Q: What does r2SCAN give for the (010) facet of IrMg2O4 (C2221, no. 20) (remark: may be polar)?
A: The γ_surf is 1.73 J m-2.

Task: estimate the r2SCAN result for the (101) facet of Ba24Si7O40P (I-4m2, no. 119).
Answer: γ_surf 0.79 J m-2